DFT results

formula, space group, case, method, remark, formation energy [eV]
HfTi2C, Cmmm, "neutral O interstitial, 36-atom cell, from the pure elements", r²SCAN, -, -5.45
Al2GaIn3Sb6, P2, "neutral missing indium atom (site 2 of 2), pure-element reservoirs, 24-atom supercell", GGA-PBEsol, -, 2.23
Pd2AuSi4, R-3m, "neutral Si-on-Au antisite, 28-atom cell, from the pure elements", vdW-DF2, doubtful: it includes the strain energy of another functional's geometry, 0.53
Al4MgPd3Y2, P-4m2, "neutral missing aluminum atom (site 1 of 3), pure-element reservoirs, 30-atom supercell", HSE, doubtful: it includes the strain energy of another functional's geometry, 1.80
FeO6Rb2Se2, R-3m, "neutral missing selenium atom, pure-element reservoirs, 44-atom supercell", r²SCAN, doubtful, 1.75
AgIn3Zr5, P63/mcm, "neutral indium-on-silver antisite defect, pure-element reservoirs, 36-atom supercell", HSE, doubtful: it includes the strain energy of another functional's geometry, -0.74
AuInSn, Cm, "neutral missing gold atom (site 1 of 4), pure-element reservoirs, 36-atom supercell", HSE, doubtful: it includes the strain energy of another functional's geometry, 1.12
Al5IrRh4, P4/mmm, "neutral missing aluminum atom (site 2 of 3), pure-element reservoirs, 40-atom supercell", GGA-PBEsol, -, 2.49
CrH6K3, Fm-3m, "neutral native chromium interstitial, pure-element reservoirs, 40-atom supercell", r²SCAN, -, 3.43
AsBa2GaP, Pmmn, "neutral native arsenic interstitial, pure-element reservoirs, 30-atom supercell", DFT-LDA, doubtful: it includes the strain energy of another functional's geometry, -0.06
Na4O5Tc, I4, "neutral missing oxygen atom (5-fold site), pure-element reservoirs, 30-atom supercell", r²SCAN, -, 3.67
AgAl3Sc4, Pmmm, "neutral scandium-on-aluminum antisite defect (site 1 of 2), pure-element reservoirs, 32-atom supercell", r²SCAN+SOC, doubtful: it includes the strain energy of another functional's geometry, 1.02
V2O5 (vanadia), Cc, "neutral missing oxygen atom (site 3 of 5), 28-atom cell, V-rich growth conditions", SCAN+rVV10, doubtful: it includes the strain energy of another functional's geometry, -0.07
Pt3SSe9Sn2, P3m1, "neutral selenium-on-platinum antisite defect (site 1 of 3), pure-element reservoirs, 45-atom supercell", r²SCAN+rVV10, doubtful: it includes the strain energy of another functional's geometry, 2.09
MgGaSnN3, Cc, "neutral Sn vacancy, 36-atom cell, from the pure elements", PET-OMat-S (machine-learned potential), -, 7.23
IrMgO6Zn2, R3, "neutral interstitial hydrogen atom, pure-element reservoirs, 40-atom supercell", rev-vdW-DF2, doubtful: it includes the strain energy of another functional's geometry, -0.84